Simulation summary

HISS predicts that the (100) surface of SrAg2Zn2 (P4/nmm) (6.7 Å film) has a density of states within about 0.2 eV of the Fermi energy of 0.334 states/eV per atom.

WC gives the Heusler ScPd2In (110) surface (Fm-3m) (t_film = 9.2 Å) a density of states within about 0.2 eV of the Fermi energy of 0.485 states/eV per atom.

rVV10 gives a sheet of monoclinic NbTi2Mo2S10 (Cm) (2 layers thick) a density of states within about 0.2 eV of the Fermi energy of 0.580 states/eV per atom.

BEEF-vdW predicts that the hexagonal MoNi3 (10-10) surface (P63/mmc) (t_film = 8.7 Å) has a density of states within about 0.2 eV of the Fermi energy of 0.951 states/eV per atom.